Computed values

Within DFT-r2SCAN, a (0001) slab of PbRu4Sc5 in No. 166 is found to have a surface formation energy of 1.18 J/m². Within r2SCAN+rVV10, a (110) slab of Cu3SiTe4 in No. 121 is found to have a surface formation energy of 0.60 J/m².